First-principles data

At the binary-encounter-Bethe (BEB) theory on Hartree-Fock orbitals with an ωB97M-V threshold level, gaseous MoO2Cl2(SMe2) (name: dichloro(dimethyl sulfide)dioxomolybdenum) (remark: not checked against measurements; Hartree-Fock's electronic state may differ from DFT's) shows a total cross section for ionization by electron impact at 100 eV of 20.1 Å², a total cross section for ionization by electron impact at 200 eV of 16.3 Å², a total cross section for ionization by electron impact at 500 eV of 9.72 Å² and a total cross section for ionization by electron impact at 1000 eV of 5.93 Å². According to r2SCAN, a vacancy of In next to interstitial H in InGaZnO4 in P2/m (Ga and Zn ordered in rows, charge -2, Cs symmetry, local vibrational mode: the highest of 3, mainly a stretch of O-H) has an anharmonic fundamental frequency in the independent-mode approximation of 3423 1/cm, a first overtone ν_02 (anharmonic) of 6672 1/cm, an anharmonic fundamental wavenumber with deuterium substituted for hydrogen of 2525 1/cm, a hydrogen-to-deuterium ratio of anharmonic vibrational wavenumbers of 1.356 and a relative anharmonic correction to the harmonic frequency of -4.7 %. According to PBEsol (partly with r2SCAN force constants) + T-matrix and Boltzmann transport, a Ge substitutional on In in zinc-blende InP in F-43m (charge state +1, free-carrier scattering neglected) (remark: the same calculation in r2SCAN missed its lab check on dopants that give free carriers; the defect's scattering is probably a little low) has a critical defect concentration for a 10% drop in κ_L at room temperature of 1.1e+19 cm^-3 and a critical defect concentration for a 50% drop in κ_L at room temperature of 1.8e+20 cm^-3. At the HSE06+rVV10 on r2SCAN+rVV10 geometries level, one Fe atom on free-standing pristine monolayer 1H-WS2 (remark: the same calculation in r2SCAN+rVV10 missed its lab check) shows a binding energy at the global-minimum site with respect to the free atom, positive if bound of 0.63 eV and a ΔE_TS for atom permeation, referenced to the gas-phase atom of 1.99 eV. According to ωB97X-D3(BJ), gaseous Ir(NH3) (name: ammineiridium) has a zero-point vibrational energy (ZPVE) of 1.055 eV, a lowest harmonic vibrational frequency of 532 1/cm and a highest harmonic vibrational frequency of 3552 1/cm. According to r2SCAN+rVV10, an F atom (in C5H3F6O2; bonded to C; one of 6 alike) of reacted hexafluoroacetylacetone (enol) (turned into C5H3F6O2 (with H from the slab, on Si)) on H-terminated Si(111) (one H per top-layer Si atom) (coverage 0.87 × 10¹⁴ cm⁻²) (remark: other products may be lower) has a d(F–C) of 1.34 Å and a z coordinate relative to the highest non-hydrogen atom of the slab without adsorbate of 4.6 Å. According to HSE06, N on C's site next to Si on C's site in C in Fd-3m (in its lowest form at each charge) has a thermodynamic transition level ε(0/-1) relative to the valence band maximum at a hydrostatic volumetric strain of -1.5% of 4.200 eV, a thermodynamic transition level ε(0/-1) relative to the valence band maximum at a hydrostatic volumetric strain of +1.5% of 4.178 eV, a thermodynamic transition level 0/-1 above the valence band edge for -2% biaxial strain on (001), in the most stable defect orientation of 3.693 eV, a thermodynamic transition level 0/-1 above the valence band edge for +2% biaxial strain on (001), in the most stable defect orientation of 3.752 eV, a (0/-1) charge transition level above the VBM at -1% strain under uniaxial stress along [110], most favorable defect orientation of 4.016 eV and a (0/-1) charge transition level above the VBM at +1% strain under uniaxial stress along [110], most favorable defect orientation of 4.039 eV. According to PBEsol, Ta30Al45N25 in amorphous form (amorphized by a melt-quench cycle) (remark: a learned potential made the glass) has a minimum N–N interatomic distance of 2.51 Å, a minimum N–Ta interatomic distance of 1.97 Å, a minimum N–Al interatomic distance of 1.81 Å, a minimum Ta–Ta interatomic distance of 2.60 Å, a minimum Ta–Al interatomic distance of 2.59 Å and a minimum Al–Al interatomic distance of 2.50 Å. At the HSE06 (relaxed in HSE06) level, H at an interstitial site in amorphous In-Ga oxide (In:Ga = 2:1 at. ratio) (remark: a learned potential made the glass; not checked against measurements; the RPA puts such levels lower in energy; some of its traps are shallow in r2SCAN, and may ionise in a larger cell) shows a std. dev. of the charge-state transition level ε(+1/-1) over sites of 0.24 eV and a site-to-site variation (standard deviation) of the +1/-1 level, after any energetically favorable hop at each charge of 0.23 eV. According to harmonic transition-state theory on rev-vdW-DF2, the reaction Ru(OH)* → Ru* + OH* on Ru(10-15) (remark: this method missed its lab check on barriers) has a log10 k_fwd (s⁻¹) at 200 °C of 7.4, a log10 k_fwd (s⁻¹) at 300 °C of 8.4, a log10 k_fwd (s⁻¹) at 400 °C of 9.2 and a log10 k_b (s⁻¹ per site, unit coverages) at 300 °C of 7.5. At the HSE06 + transition-state theory with a kT/h prefactor level, a near-interface Si dangling bond with three O back-bonds at SiO2/Si-strained Si0.5Ge0.5(001) (3.6 Å into the amorphous SiO2 from interface 2, total charge 0, reaction: Si• + HCl → Si-Cl + H) (remark: one path at one site in one model; an end point may not be fully relaxed; not checked against measurements) shows a common logarithm of the forward rate coefficient in s⁻¹, with zero-point correction, at 125 °C of 9.2, a common logarithm of the forward rate coefficient in s⁻¹, with zero-point correction, at 400 °C of 10.9, a zero-point-corrected log10 of the reverse reaction rate in s⁻¹ at 125 °C of 2.2 and a zero-point-corrected log10 of the reverse reaction rate in s⁻¹ at 400 °C of 6.8. According to r2SCAN-D4//ωB97X-D3(BJ), the gas-phase dissociative electron attachment e⁻ + CH2SiMe3 → CH3Si(CH)(CH3)2 + H⁻ (parent molecule: trimethylsilylmethyl radical) (remark: not checked against measurements) has a reaction threshold energy from thermochemistry at 0 K of 3.61 eV. According to a mean-field microkinetic model on optB88-vdW//rev-vdW-DF2 (worse than guessing on published processes), thermal ALD of RuSi on Ru/Si-terminated CsCl-type RuSi(110) from Ru(Me-amd)2(CO)2, then SiH3Cl (doses: 10 Pa for 2 s then 100 Pa for 10 s, with 5 s purges, Me-amd: N,N'-dimethylacetamidinate) (remark: this model missed its lab check; growth from the precursor alone may be false; the model has no sink for the precursor's carbon, so any that stays limits growth; saturation is unsure, as dense layers rebuild the surface; no growth of RuSi, with solid Si3N4 favoured; that may be false, as this functional puts deposition too far uphill; not yet steady) has a net growth per cycle (GPC) of Ru at 300 °C of 0.011 atoms/nm² and a net growth per cycle (GPC) of Si at 300 °C of 0.017 atoms/nm². At the LAK on r2SCAN geometries level, a Zn atom (bonded to 4 O; 3.32 Å from the defect) at an O vacancy (charge 0; the missing O was bonded to 1 In and 2 Ga; nearest metals Ga at 1.5 Å, Ga at 1.6 Å, In at 2.7 Å, Zn at 3.3 Å and In at 3.5 Å) in amorphous In-Ga-Zn oxide (In:Ga:Zn = 1:3:2) (remark: such values missed their lab check; a learned potential made the glass) shows a ⁶⁷Zn quadrupolar coupling constant C_Q of 12.3 MHz. According to DD-PBE0 on r2SCAN geometries, a single interstitial Y atom in a-Si4O5N2 (charge state +2, E_F at midgap, averaged over the lowest-energy site of each cell) (remark: not checked against measurements; a learned potential made the glass) has a solution energy relative to an isolated Y atom of -4.78 eV. At the CCSD(T)//ωB97X-D3(BJ) level, the gas-phase dissociative electron attachment e⁻ + MgCpBr → MgCp + Br⁻ (remark: not checked against measurements) shows a reaction threshold energy from thermochemistry at 0 K of 1.00 eV.